Simulation summary

Task: estimate the DFT-PBEsol result for the (001) surface of CsAuTe2Se in C2/c (11.4 Å film).
Answer: specific surface energy 0.15 J/m²

Q: What does DFT-r2SCAN give for the (100) surface of Au2 Co1 Zn5 in I4/mmm, no. 139 (3.9 Å film)?
A: The specific surface energy is 1.04 J/m².

Q: What does r²SCAN+rVV10 give for the (110) surface of Fe1 Li1 Nb1 Sn1 in F-43m, no. 216 (6.5 Å film) (remark: doubtful: it includes the strain energy of another functional's geometry)?
A: The specific surface energy is 1.66 J/m².

Q: What does MACE-MPA-0 (machine-learned potential) give for the (11-20) surface of LiNbO3-type MgSnO3 (10.5 Å film)?
A: The specific surface energy is 1.45 J/m².

Q: What does DFT-r2SCAN give for the (100) surface of Mn1 Ta2 W1 in Pmma, no. 51 (8.9 Å film)?
A: The specific surface energy is 3.08 J/m².

Q: What does DFT-r2SCAN give for the (110) surface of Sc1 Te1 in P4/nmm, no. 129 (5.6 Å film)?
A: The specific surface energy is 0.31 J/m².

Task: estimate the DFT-r2SCAN result for the (11-20) surface of Al1 Ga3 P1 Sb3 in P3m1, no. 156 (10.5 Å film).
Answer: specific surface energy 0.47 J/m²

Task: estimate the vdW-DF2 result for the (110) surface of NbCo2Cu in Fm-3m (4.1 Å film) (remark: doubtful: it includes the strain energy of another functional's geometry).
Answer: specific surface energy 1.91 J/m²

Task: estimate the MACE-MPA-0 (machine-learned potential) result for the (010) surface of VMoO5 in Cm (3.7 Å film).
Answer: specific surface energy 0.17 J/m²

Task: estimate the DFT-HSE06 result for the (001) surface of Rh1 Ru5 in C2/m, no. 12 (8.5 Å film) (remark: doubtful: it includes the strain energy of another functional's geometry).
Answer: specific surface energy 2.62 J/m²

Q: What does DFT-HSE06 give for the (11-20) surface of Ca1 Hf1 O3 in R-3, no. 148 (11.0 Å film)?
A: The specific surface energy is 1.30 J/m².

Q: What does DFT-r2SCAN give for the (100) surface of Bi1 La1 Te1 in Pnma, no. 62 (16.0 Å film)?
A: The specific surface energy is 1.01 J/m².